Simulation summary

amorphous indium gallium zinc oxide with an atomic ratio of In:Ga:Zn = 2:2:1, O atom (bonded to 1 Ga and 3 Zn; 3.48 Å from the defect) at interstitial H (charge -1; as H on metal; nearest metals Ga at 1.6 Å, Ga at 2.4 Å, Zn at 2.5 Å, Zn at 3.0 Å and In at 3.5 Å)
functional: LAK on r2SCAN geometries
remark: such values missed their lab check; a learned potential made the glass; usually not the lowest form at this charge; includes a lasting rearrangement of the glass; the sign means little, as η is near 1
C_Q (e²qQ/h) of ¹⁷O: -2.91 MHz

O_i in amorphous InGaZnO4, at a site where it rests at charge 0 as a peroxide ion, with O bonded to Ga at 1.94 Å, Ga at 2.32 Å, and O bonded to Ga at 1.89 Å, Zn at 2.27 Å, Zn at 2.36 Å, Fermi level at the conduction band minimum, against ½O2
functional: DFT-HSE06
remark: a learned potential made the glass; not checked against measurements, and a related check on crystals missed; a single hole may be bound too weakly; one site in one model
E^f (q = -1): 0.58 eV

4H-SiC (P63mc), F on C's site, 4H polytype, charge +2, spin 1/2, on the quasi-cubic site of C, about Cs symmetry, nucleus: Si with 4 C at 1.88 to 1.89 Å, 3.14 Å from the atom with the most spin
functional: PBEsol on HSE06 geometries
remark: this charge is never the stable one
local spin population from Voronoi analysis: 0.018 electrons

hexagonal La2O3 (P-3m1, #164), silver in an interstitial position, in the lowest form on its migration path
functional: DFT-HSE06
remark: not checked against measurements
trace of the relaxation volume tensor for q = +1, E_F at the VBM: 12.6 Å³
defect relaxation volume in charge state +1 at E_F = E_CBM: 13.5 Å³

surface reaction SiHCl3_ads → SiHCl2_ads + Cl_ads on single-crystal Rh(111)
functional: optB88-vdW//rev-vdW-DF2
remark: the same calculation in rev-vdW-DF2 missed its lab check; it probably has a faster way to split
transition-state energy relative to the adsorbed reactant: 0.38 eV
E_TS − E(gas-phase reactant): -0.26 eV

borophosphosilicate glass (BPSG) with 3 B and 2 P atoms per 14 Si atoms (Si28B6P4O75 cell), reaction P-O + HF → P-F + H-O of one molecule with one P-O bond, at one 1.56 Å bond picked for a low transition state, with the attacked P bonded to 4 O, and the leaving O to 1 P and 1 Si at an angle of 147° to the bond
functional: r2SCAN on r2SCAN+rVV10 geometries
remark: barely checked against measurements; the glass is a bond-switching model; other bonds change too; probably about 0.2 eV too low, to judge by coupled cluster on molecules; the highest of 3 saddles; the H passes by way of another atom; a higher saddle may lie on the way
transition-state energy relative to the gas-phase molecule and pristine glass: 0.49 eV
reaction barrier measured from the molecule's most stable state beside the bond: 0.76 eV

the gas-phase dissociation Te(vinyl)Cl⁺ → Te(vinyl) + Cl⁺
functional: ωB97M-V//ωB97X-D3(BJ)
remark: not checked against measurements
0 K dissociation energy: 7.36 eV

a free-standing (-101) film of 8 cation layers cut from monoclinic (P21/c) HfO2, at +3% biaxial strain, bare
functional: r2SCAN+rVV10
remark: not checked against measurements; the k-mesh can miss a band edge
ionisation potential averaged over the two faces: 6.56 eV
electron affinity averaged over both surfaces: 1.85 eV
calculated band gap E_g (counting any surface states): 4.71 eV

lutetium-doped ZrO2, monoclinic P21/c polymorph, 6.25% cation-site substitution, 1.56% of O sites vacant as compensation, stress-free, one quasi-random Zr30Lu2O63 cell
functional: DFT-HSE06
remark: not checked against measurements
calculated band gap E_g (counting any defect levels): 5.09 eV

Si substituting for Co at the coincidence interface of Si-terminated CoSi2(111) with Ru(0001), one antisite atom per 0.86 nm², matched at 7:13 surface cells, rotated by 5.2°, Ru strained by 2% and 2%
functional: DFT-PBEsol
remark: not checked against measurements; an idealized interface, with no sites tried inside the Ru
segregation energy at the most stable site, relative to a substitutional site in bulk CoSi2 (negative = favorable segregation): -1.15 eV

a-Al2O3 (7.2 OH/nm²), reaction MoCl5 → MoCl5* (between the inhibitors) at a full inhibitor layer of bis(dimethylamino)dimethylsilane (bound by SiMe2(NMe2)2 + H* → SiC4H12N* + C2H7N; 1.8 per nm²), 1.11 nm² cell
functional: rev-vdW-DF2//r2SCAN+rVV10
remark: not checked against measurements; one patch of a glass that a learned potential made; the slab has a lower form
energy change of reaction from isolated reactants to adsorbed products: -1.43 eV

gas-phase dissociative ionization e⁻ + GeMeCl2 → GeMeCl⁺ + Cl + 2 e⁻
functional: B2GP-PLYP-D3(BJ)//ωB97X-D3(BJ)
remark: not checked against measurements
thermodynamic threshold (T = 0 K): 11.35 eV

Y(Hf) substitutional point defect at the 180° domain wall with (100) wall plane in FE orthorhombic Pca2_1 HfO2, with the tetragonal pattern kept and the polar layers in register, charge -1, defect at (0, 0, 0) of the non-polar parent's cell, one defect per 51 Å² of wall
functional: HSE06 on r2SCAN+rVV10 geometries
remark: not checked against measurements; the fixed cell favours places midway through a step; uncorrected for its images' field, which can attract the wall
defect–domain-wall binding energy (positive = attractive): 0.073 eV

a Si dangling bond (backed by three Si) near the interface of Al2O3 on Si(001), 0.9 Å into the Si from interface 1, the upper (001) face of Si against Al2O3, total charge 0, reaction: Si• + HF → Si-F + H
functional: RPBE
remark: one path at one site in one model; the start was held apart, and is no minimum; the released atom ends up bonded, not free; more than one step, with one saddle converged; the path dips below its start; not checked against measurements
forward activation energy: 0.50 eV

hydroxylated α-cristobalite SiO2(101) (single silanols, 4.9 OH/nm²), band of the Mo-Cl stretch of Cl bonded to Mo (one mode per cell) at the reacting site after the step O-MoCl4* + H2O + H2O → O-MoCl3(OH)* + HCl + H2O (earlier: MoCl5 binds at O-H and loses Cl as HCl), 1.6 nm² cell
functional: rev-vdW-DF2
remark: not checked against measurements; the product may have lower forms; less sure, as it couples to atoms that were held
per-cell infrared absorption intensity for light polarized normal to the surface: 15 km/mol

2H-MoS2, sodium in an interstitial position, in the growth that favours it most, with chemical potentials relative to the elements of -1.31 eV for Na
functional: r2SCAN+rVV10 with HSE06 band edges
remark: a lower state may be missing; not checked against measurements
formation energy (charge +1, Fermi level at VBM): 0.04 eV
defect formation energy E^f for a mid-gap Fermi level: 0.78 eV